First-principles data

Task: estimate the r²SCAN result for a-Hf21.6Al19.9O29.2N29.2 (remark: a learned potential made the glass).
Answer: static relative permittivity 18.8

Task: estimate the r²SCAN result for a-Al20.7Si20.7O30.4N28.1 (remark: a learned potential made the glass).
Answer: static relative permittivity 8.19

Task: estimate the r²SCAN result for amorphous germanium-selenium (9 at.% Ge and 91 at.% Se) (remark: a learned potential made the glass).
Answer: static relative permittivity 8.38

Q: What does r²SCAN give for amorphous In52Si28W20 oxide (remark: a learned potential made the glass)?
A: The static relative permittivity is 11.6.

Q: What does r²SCAN give for a-Al24.3Ta9.7Hf1.8O64.2 (remark: a learned potential made the glass)?
A: The static relative permittivity is 10.9.

Q: What does r²SCAN give for amorphous Al50Si50 oxynitride with 10% N (remark: a learned potential made the glass)?
A: The static relative permittivity is 6.10.

Q: What does r²SCAN give for amorphous germanium-sulfur (37 at.% Ge and 63 at.% S) (remark: a learned potential made the glass)?
A: The static relative permittivity is 8.03.

Q: What does r²SCAN give for a-B15.3Y13.6Si11.2O47.9N12 (remark: a learned potential made the glass)?
A: The static relative permittivity is 10.3.

Task: estimate the r²SCAN result for amorphous Si30B25Ca25Al20 oxide (remark: a learned potential made the glass).
Answer: static relative permittivity 6.86

Q: What does r²SCAN give for amorphous Si60Al40 oxide (remark: a learned potential made the glass)?
A: The static relative permittivity is 4.72.

Q: What does r²SCAN give for a-Zn29.6W6.2Ge5.3O58.8 (remark: a learned potential made the glass)?
A: The static relative permittivity is 13.0.

Task: estimate the r²SCAN result for a-Si19Al14.4B4.6O53.4N8.7 (remark: a learned potential made the glass).
Answer: static relative permittivity 6.11

Task: estimate the r²SCAN result for a-Si23.9Al15.9O37.3N22.9 (remark: a learned potential made the glass).
Answer: static relative permittivity 7.58

Task: estimate the r²SCAN result for a-Si24.1Al13.6O49.9N12.5 (remark: a learned potential made the glass).
Answer: static relative permittivity 6.41

Q: What does r²SCAN give for a-Al22Si18O42N18 (remark: a learned potential made the glass)?
A: The static relative permittivity is 7.58.

Task: estimate the r²SCAN result for amorphous Zn77Ge23 oxide (remark: a learned potential made the glass).
Answer: static relative permittivity 11.9

Q: What does r²SCAN give for amorphous La50Zr31Hf19 oxide (remark: a learned potential made the glass)?
A: The static relative permittivity is 22.7.

Q: What does r²SCAN give for amorphous Ge30Se48Te22 (remark: a learned potential made the glass)?
A: The static relative permittivity is 12.4.

Task: estimate the r²SCAN result for amorphous Si80B20 oxynitride with 11% N (remark: a learned potential made the glass).
Answer: static relative permittivity 3.94

Q: What does r²SCAN give for a-Pb21.2Bi11.9Te9.3O57.6 (remark: a learned potential made the glass)?
A: The static relative permittivity is 17.6.

Q: What does r²SCAN give for amorphous silver-germanium-antimony-selenium (15 at.% Ag, 15 at.% Ge, 20 at.% Sb and 50 at.% Se) (remark: a learned potential made the glass)?
A: The static relative permittivity is 21.7.

Q: What does r²SCAN give for amorphous germanium-silicon-selenium-sulfur (25 at.% Ge, 8 at.% Si, 24 at.% Se and 43 at.% S) (remark: a learned potential made the glass)?
A: The static relative permittivity is 6.43.

Q: What does r²SCAN give for a-Si22.1Y7.8B5.7O64.4 (remark: a learned potential made the glass)?
A: The static relative permittivity is 6.37.

Task: estimate the r²SCAN result for a-Si22.8Mg15.8O61.4 (remark: a learned potential made the glass).
Answer: static relative permittivity 6.33

Q: What does r²SCAN give for amorphous germanium-antimony-tellurium-selenium (21 at.% Ge, 25 at.% Sb, 25 at.% Te and 29 at.% Se) (remark: a learned potential made the glass)?
A: The static relative permittivity is 30.5.

Task: estimate the r²SCAN result for a-Si33Al3.3O49.8N14 (remark: a learned potential made the glass).
Answer: static relative permittivity 5.00

Task: estimate the r²SCAN result for amorphous Ga78Zn22 oxide (remark: a learned potential made the glass).
Answer: static relative permittivity 12.0

Q: What does r²SCAN give for a-Zr24Ti9.3O66.7 (remark: a learned potential made the glass)?
A: The static relative permittivity is 27.0.

Task: estimate the r²SCAN result for a-Ti20.3Ge13O66.7 (remark: a learned potential made the glass).
Answer: static relative permittivity 18.2

Task: estimate the r²SCAN result for a-La19.9Zr10.4Ba9.6O60.2 (remark: a learned potential made the glass).
Answer: static relative permittivity 21.2

Q: What does r²SCAN give for a-Si35.4O52.3N12.3 (remark: a learned potential made the glass)?
A: The static relative permittivity is 4.68.

Q: What does r²SCAN give for a-Si21.1B14.7O64.2 (remark: a learned potential made the glass)?
A: The static relative permittivity is 3.67.